Computed values

a-SiO2 with a surface OH coverage of 4.1 per nm², reaction O-H* + MoO2Cl2 → O-MoO2Cl* + HCl at a full inhibitor layer of (3-aminopropyl)triethoxysilane (bound by APTES + H* → SiC7H18NO2* + C2H6O; 1.4 per nm²), 1.45 nm² cell; optB88-vdW//r²SCAN+rVV10 (remark: not checked against measurements; an unconfirmed saddle; one patch of a glass that a learned potential made; the slab has a lower form); energy of the transition state with respect to the separated reactants 0.15 eV; Ea from the adsorbed state 1.17 eV